one tin atom incorporated on the tantalum sublattice of TaSi2 at 3.3 Å below the silicon-terminated (10-12) face | RPBE on rescaled rev-vdW-DF2 geometries (remark: the same calculation in rev-vdW-DF2 missed its lab check on pure metals; metastable, as a structure with a displaced host atom lies lower; reference state: metastable, as a structure with a displaced host atom lies lower) | segregation energy relative to the equivalent site 4.2 Å below the surface (negative if this site is favored) -0.55 eV
GaSb (F-43m, #216), Zr substituting for Ga at the (111) coherent twin boundary, rotational twin, charge state +1 | PBEsol on r²SCAN geometries (remark: not checked against measurements) | dopant segregation energy at the site closest to the fault plane, taken from the side of the polar fault with the lower dopant energy, negative values meaning segregation is favored -0.114 eV
InAs (F-43m, #216), Mn_In at the (110) APB, after in-plane rigid-body translation from the ideal configuration, in the -1 charge state | PBEsol on r²SCAN geometries (remark: not checked against measurements) | segregation energy at the site closest to the fault plane (negative = bound) 0.268 eV | segregation energy at the lowest-energy site near the fault (negative = bound) -0.040 eV
Ag (Fm-3m, #225), Co substituting for Ag at the (111) coherent twin boundary | RPBE on r²SCAN geometries (remark: not checked against measurements; an electronic state is unsure) | segregation energy at the site closest to the fault plane (negative = bound) 0.060 eV | segregation energy at the lowest-energy site near the fault (negative = bound) 0.005 eV
Ru (Fm-3m, #225), Hf substituting for Ru at the (111) coherent twin boundary | PBEsol on r²SCAN geometries (remark: not checked against measurements) | segregation energy at the site closest to the fault plane (negative = bound) 0.240 eV | segregation energy at the lowest-energy site near the fault (negative = bound) -0.092 eV
Ge (P63/mmc, #194), substitutional antimony atom occupying the germanium site at the (0001) stacking fault of type I3 (T2), net charge +1 e | r²SCAN (VASP) (remark: not checked against measurements) | segregation energy at the site closest to the fault plane (negative = bound) 0.008 eV
Al (Fm-3m, #225), Ga substituting for Al at an intrinsic stacking fault (ISF) on (111) | RPBE on rescaled r²SCAN geometries (VASP) (remark: not checked against measurements) | segregation energy at the site closest to the fault plane (negative = bound) -0.033 eV
Sb_Ni defect 0.5 Å beneath the Ni/Si-terminated (111) surface of NiSi, lattice constants ordered b < a < c | RPBE on rescaled rev-vdW-DF2 geometries (remark: the same calculation in rev-vdW-DF2 missed its lab check on pure metals; a host atom moved far off its site; metastable, as the impurity lies lower away from the site; reference state: metastable, as a structure with a displaced host atom lies over 1 eV lower) | segregation energy relative to the equivalent site 4.0 Å below the surface (negative if this site is favored) -3.26 eV
InP (F-43m, #216), Mg substituting for In at an intrinsic stacking fault (ISF) on (111), net charge -1 e | PBEsol on rescaled r²SCAN geometries (VASP) (remark: not checked against measurements; uncertain by about 0.005 eV from the potential step across the fault) | dopant segregation energy at the site closest to the fault plane, taken from the side of the polar fault with the lower dopant energy, negative values meaning segregation is favored 0.011 eV | dopant segregation energy at the most favorable site near the fault, taken from the side of the polar fault with the lower dopant energy, negative values meaning segregation is favored -0.002 eV
Al3Sc (Pm-3m), Zr on Al's site at the coherent twin boundary on (111) | r²SCAN (remark: not checked against measurements) | segregation energy at the site closest to the fault plane (negative = bound) 0.007 eV | segregation energy at the lowest-energy site near the fault (negative = bound) -0.095 eV | change in fault energy per 1% of sites, estimated for a dilute random solid solution -6.7 mJ/m²
Ta (Im-3m, #229), Y substituting for Ta at the (112) coherent twin boundary, translated along the interface relative to the ideal geometry | PBEsol on r²SCAN geometries (remark: not checked against measurements; the reference site may not be converged) | segregation energy at the site closest to the fault plane (negative = bound) -0.218 eV
ZnSe (F-43m, #216), Cl substituting for Se at an intrinsic stacking fault (ISF) on (111), net charge +1 e | r²SCAN (remark: not checked against measurements) | dopant segregation energy at the site closest to the fault plane, taken from the side of the polar fault with the lower dopant energy, negative values meaning segregation is favored -0.010 eV | dopant segregation energy at the most favorable site near the fault, taken from the side of the polar fault with the lower dopant energy, negative values meaning segregation is favored -0.013 eV
As_Co defect 0.9 Å beneath the Co/Si-terminated (100) surface of CoSi, As shifts off the site during geometry optimization | rev-vdW-DF2 (remark: this method missed its lab check on pure metals) | segregation energy relative to the equivalent site 4.3 Å below the surface (negative if this site is favored) -4.08 eV
SiC (F-43m), Ti on Si's site at the extrinsic stacking fault on (111), charge 0 | r²SCAN (remark: not checked against measurements) | segregation energy at the site closest to the fault plane (negative = bound) -0.087 eV | change in fault energy per 1% of sites, estimated for a dilute random solid solution -1.6 mJ/m²
GaN (P63mc), In on Ga's site at the extrinsic stacking fault on (0001), charge 0 | PBEsol on r²SCAN geometries (remark: not checked against measurements) | segregation energy at the site closest to the fault plane (negative = bound) 0.008 eV | segregation energy at the lowest-energy site near the fault (negative = bound) 0.000 eV
W (Im-3m, #229), molybdenum on the tungsten sublattice at the γus configuration for (112) slip by 1/2[11-1] | PBEsol on r²SCAN geometries (remark: not checked against measurements) | segregation energy at the site closest to the fault plane (negative = bound) -0.064 eV